Calculated properties

Crystal	Space group	Method	Result
diamond cubic Si	-	the study of doping limits (r2SCAN, against HSE06's band edges)	n-type pinning energy below the CBM -1.27 eV; p-type Fermi-level pinning energy above the valence-band maximum -1.36 eV; doping limit (lesser of n-type and p-type) -1.36 eV
rhombohedral CaHfN2	R-3m	the study of doping limits (r2SCAN, against HSE06's band edges)	n-type pinning energy below the CBM -1.34 eV; p-type Fermi-level pinning energy above the valence-band maximum 0.42 eV; larger of the doping-limit offsets EC − E_lim(n) and E_lim(p) − EV 0.42 eV
rhombohedral ordered Hg0.2Zn0.8Se	R3m	the study of doping limits (r2SCAN, against HSE06's band edges)	n-type pinning energy below the CBM 0.21 eV; p-type Fermi-level pinning energy above the valence-band maximum -0.37 eV
Ba3(AsO4)2	R-3m	the study of doping limits (r2SCAN, against HSE06's band edges)	n-type pinning energy below the CBM 1.42 eV